Computed values

Calculations on Ga-site Pb (PbGa) (4-fold site) in Y2Pt4Ga3Si [C222] (1/9 substitution) with r²SCAN+SOC yield a density of states within about 0.4 eV of the Fermi level of 0.407 states/eV per atom.

Calculations on a neutral O interstitial in K2TaSnO6 [Fm-3m] (30-atom cell) with SG4 (remark: doubtful: the average over energy may be far from the value at the Fermi level itself, and can even change the other way) yield a density of states within about 0.4 eV of the Fermi level of 0.527 states/eV per atom.

With LDA, we obtain for Ti-site Mn (MnTi) (14-fold site) in Ti5Ni3 [P4/mmm] (1/20 substitution) a density of states within about 0.4 eV of the Fermi level of 1.099 states/eV per atom.

Calculations on Sr3Ag2In9 [C2/m] with r²SCAN yield a density of states within about 0.4 eV of the Fermi level of 0.261 states/eV per atom.

With HSE, we obtain for A15 trimolybdenum silicide [Pm-3n] a density of states within about 0.4 eV of the Fermi level of 0.390 states/eV per atom.

Calculations on the neutral Hf vacancy (VHf) (3-fold site) in Hf4ZnN2 [P2_1/m] (simulation box of 28 atoms) with r²SCAN yield a density of states within about 0.4 eV of the Fermi level of 0.372 states/eV per atom.

Calculations on Nb3Mo3Si2 [R32] with HSE yield a density of states within about 0.4 eV of the Fermi level of 0.301 states/eV per atom.

Calculations on V substituting for Ta (site 2 of 2) in Ta2W3S8Se2 [P1] (1 in 4) with N12 yield a density of states within about 0.4 eV of the Fermi level of 0.286 states/eV per atom.